DD-PBE0 on HSE06 geometries run on alpha-quartz GeO2 [P3121], F on O's site next to a vacancy of O, charge 0, spin 1/2, about C1 symmetry, nucleus: Ge with 3 O at 1.78 to 1.79 Å, with the most spin (remark: this charge is never the stable one) finished: germanium-73 quadrupole coupling constant (QCC) = 28.3 MHz, ∫(ρ↑ − ρ↓) dV over the atom's Voronoi cell = 0.321 electrons